First-principles data

DFT (r2SCAN) predicts that NdScO3 (Pnma) (at 600 K) has a lattice contribution to the thermal conductivity parallel to a of 2.6 W m⁻¹ K⁻¹, a phonon thermal conductivity along b of 2.6 W m⁻¹ K⁻¹ and a lattice part of the thermal conductivity along c of 2.9 W m⁻¹ K⁻¹.
r²SCAN+U gives Ba$_{3}$CoO$_{9}$Sb$_{2}$ (P$\bar{3}$m1) (at 300 K) a lattice thermal conductivity of 4.6 W m⁻¹ K⁻¹, a phonon thermal conductivity of the isotopically pure crystal of 4.6 W m⁻¹ K⁻¹, a κ$_{L}$ at 100 nm grain size of 3.3 W m⁻¹ K⁻¹, a lattice thermal diffusivity α$_{L}$ of 1.8 mm²/s, a constant-volume heat capacity of 2.49 MJ/(m³ K) and a heat-capacity-weighted anharmonic linewidth (% of frequency) of 2.3.
DFT (r2SCAN) gives Ce$_{3}$CuS$_{7}$Si (P6$_{3}$) (at 600 K) a lattice contribution to the thermal conductivity parallel to a of 1.1 W m⁻¹ K⁻¹, a phonon thermal conductivity along b of 1.1 W m⁻¹ K⁻¹ and a lattice part of the thermal conductivity along c of 1.5 W m⁻¹ K⁻¹.
DFT (r2SCAN) gives orthorhombic SmSeO3Cl (Pnma) (for T = 300 K) a lattice thermal conductivity of 1.7 W m⁻¹ K⁻¹, a phonon thermal conductivity of the isotopically pure crystal of 1.7 W m⁻¹ K⁻¹, a κ$_{L}$ at 100 nm grain size of 1.4 W m⁻¹ K⁻¹, a lattice thermal diffusivity α$_{L}$ of 0.98 mm²/s, a constant-volume heat capacity of 1.72 MJ/(m³ K) and a heat-capacity-weighted anharmonic linewidth (% of frequency) of 3.8.